Simulation summary

compound & case & theory & remark & infrared intensity (per cell, field normal to the surface) [km/mol] \\
\hline
clean Si(001)-2×1 & band of the antisymmetric deformation of GeH3 bonded to Si (2 modes per cell) at the reacting site after the step GeH4(g) → GeH3* + H* (at the two atoms of one dimer (bare Si and bare Sn)), 2.4 nm² cell & r²SCAN+rVV10 & not checked against measurements; the product may have lower forms & 2.4 \\